DFT results

When Sn(Ga) in V₄NiGaC₂ (vanadium nickel gallium carbide) (#187) (substituted fraction x = 1/4) is calculated with r²SCAN, the density of states within about 0.4 eV of the Fermi level is 0.608 states/eV per atom. We ran PBEsol on FeZn2 (I41/amd) and found that its lowest optical phonon at the zone centre (negative if imaginary) is 94.78 cm⁻¹. When Y2ZrInC (P4/mmm) is calculated with r²SCAN, the density of states within about 0.4 eV of the Fermi level is 0.414 states/eV per atom. We ran BEEF-vdW on Ti₃RuPd₄ intermetallic (#123) (remark: doubtful: it includes the strain energy of another functional's geometry) and found that its energy of formation is -0.59 eV/atom. When TaTi₃Cu₃ intermetallic (#183) is calculated with r²SCAN, the density is 8.338 g/cm³, the mean distance to the nearest neighbour is 2.537 Å, the lattice constant a is 4.898 Å, the lattice constant c is 4.939 Å, the mean distance from Ta to its 14 nearest neighbours is 2.854 Å and the mean distance from Ti to its 14 nearest neighbours is 2.897 Å. When neutral V(La) (next to 1 As, 2 Bi and 3 Te) in AsBi₂La₆Te₃ (#2) (periodic cell with 36 atoms) is calculated with SG4, the density of states within about 0.4 eV of the Fermi level is 0.408 states/eV per atom. When neutral Hg(Mg) in MgCd₂HgTe₄ (magnesium cadmium mercury telluride) (#121) (periodic cell with 40 atoms) is calculated with HSE06, the computed widest gap near the Fermi level is 1.332 eV and the computed gap between filled and empty levels is 1.332 eV. When neutral Ti(Co) (next to 5 Co, 1 Ni and 7 Ti) in Ti₅Co₆Ni intermetallic (#12) (pure-element reservoirs, 24-atom supercell) is calculated with r²SCAN (remark: doubtful), the defect formation energy is 0.47 eV. When Cd(Al) (site 1 of 2) in CuAl₃ intermetallic (#139) (substituted fraction x = 1/24) is calculated with PBEsol, the density of states within about 0.4 eV of the Fermi level is 0.368 states/eV per atom. We ran r2SCAN+rVV10 on a (11-20) slab of CsAcS₂ (cesium actinium sulfide) (#166) (8.9 Å slab) and found that its ionization energy is 4.27 eV. When Sn substituting for Bi in La5Cu2Bi (I4/mcm) (1 in 4) is calculated with optB88-vdW, the density of states within about 0.4 eV of the Fermi level is 1.209 states/eV per atom. We ran r2SCAN+rVV10 on LaMn₁₂ intermetallic (#139) (remark: doubtful) and found that its density of states within about 0.4 eV of the Fermi level is 0.997 states/eV per atom, its spin polarisation near the Fermi level is -21.00 % and its largest spin moment on one atom is 3.136 μB. As measured, bulk Mg3N2 (anti-bixbyite, Ia-3) has a band gap of 2.8 eV. We ran HSE12 on a (10-10) slab of Mg₃N₂ (magnesium nitride) (#194) (9.0 Å slab) and found that its computed smallest direct gap is 1.554 eV. When AsGaIn₄P₄(100) surface (#44) (6.2 Å slab) is calculated with LDA, the ionization energy is 5.20 eV. When neutral V(O) in Hf₆O (hafnium oxide) (#162) (periodic cell with 28 atoms) is calculated with r²SCAN, the density of states within about 0.4 eV of the Fermi level is 0.621 states/eV per atom. We ran PET-OMAD-S+D3(BJ) (machine-learned potential) on Cd₂S₂Se₃Zn₃ (#44) and found that its lowest optical phonon at the zone centre (negative if imaginary) is 30.64 cm⁻¹. When a sheet of ScHCl (R-3m) (2 layers) is calculated with LDA, the work function is 4.12 eV. We ran rVV10 on a sheet of AsSeCl (C2/m) (3 layers) and found that its computed band gap is 1.03 eV. We ran PBEsol on a two-dimensional (2D) nanosheet of VSe₂ (vanadium selenide) (remark: doubtful: the moment doesn't fit the electron count, so bands are partly filled on this k-mesh) and found that its computed gap between filled and empty levels is 0.000 eV. We ran r²SCAN on Al₄As₃In₈P₆Sb₃ (#8) and found that its mean electron mass is 0.07 m_e. When neutral V(Ga) (site 3 of 8) in As₆Ga₈PSb (#6) (pure-element reservoirs, 32-atom supercell) is calculated with PBEsol (remark: doubtful), the defect formation energy is 2.87 eV. We ran r²SCAN on a (100) slab of Nb₂CuSi₂ (niobium copper silicide) (#71) (3.7 Å slab) and found that its density of states within about 0.2 eV of the Fermi level is 0.947 states/eV per atom. When Ga(Sn) (site 1 of 2) in Ni₆AuIn₃Sn₂ intermetallic (#25) (substituted fraction x = 1/4) is calculated with optB88-vdW, the density of states within about 0.4 eV of the Fermi level is 0.629 states/eV per atom. When As₂Ca₃CdN₂Zn₂ (#6) is calculated with PBEsol, the volume is 18.1 Å³/atom. We ran HISS+SOC on Cd₂STe(010) surface (#26) (7.5 Å slab) and found that its computed smallest direct gap is 1.951 eV. We ran r2SCAN+SOC on HfTi₃Al₂ intermetallic (#164) and found that its energy of formation is -0.35 eV/atom. We ran HSE06 on CsCl-type CoSc(110) surface (6.5 Å slab) and found that its largest spin moment on one atom is 1.664 μB. When Pt₃Ag₂ intermetallic (#166) is calculated with r2SCAN+SOC, the density of states within about 0.2 eV of the Fermi level is 0.713 states/eV per atom. We ran vdW-DF3-opt1 on Sn(Ga) (site 2 of 3) in Sc₃ZnGa₂ intermetallic (#164) (substituted fraction x = 1/12) (remark: doubtful: it includes the strain energy of another functional's geometry) and found that its substitution energy is 0.10 eV. We ran PET-MAD-S 1.6 (machine-learned potential) on In₂PoRb₂Te (#2) and found that its bulk modulus is 20 GPa. We ran LDA on neutral Ti(Zn) in Zn₂TiO₄ (zinc titanium oxide) (#227) (periodic cell with 28 atoms) and found that its net spin moment of the cell is 2 μB and its largest spin moment on one atom is 0.909 μB. We ran PBEsol on Fe3Pd4Co (I4/mmm) and found that its density of states within about 0.4 eV of the Fermi level is 0.797 states/eV per atom, its spin polarisation near the Fermi level is -59.71 % and its largest spin moment on one atom is 3.053 μB.